CoCr₂SnO₆ in R3, No. 146; r²SCAN; volume per atom 10.4 Å^3/atom
La2O2ClI in P4mm; N12; volume per atom 23.0 Å^3/atom
Nb₂VRh in P4/mmm, No. 123; HSE06; volume per atom 15.5 Å^3/atom
LaY₂O₄I in P4/mmm, No. 123; MACE-MPA-0 (machine-learned potential); volume per atom 19.4 Å^3/atom
NbW₃ in Pm-3n, No. 223; HSE06; volume per atom 16.5 Å^3/atom
Ge3CO8 in C2; r²SCAN; volume per atom 15.2 Å^3/atom
MgGa₂Te₄ in P-42m, No. 111; GGA-PBEsol; volume per atom 31.4 Å^3/atom
ScInNb₂O₈ in P2, No. 3; LDA; volume per atom 11.4 Å^3/atom
Ti₄PtAg in P4/mmm, No. 123; GGA-PBEsol; volume per atom 16.2 Å^3/atom
La₂MnCoSi₆ in Amm2, No. 38; MACE-MPA-0 (machine-learned potential); volume per atom 17.3 Å^3/atom
ZrTaPt in P4/nmm, No. 129; HSE06; volume per atom 19.0 Å^3/atom
CaTlSbBr2Cl4 in C2, -1.5% uniaxial strain along [001]; MACE-MPA-0 (machine-learned potential); volume per atom 36.3 Å^3/atom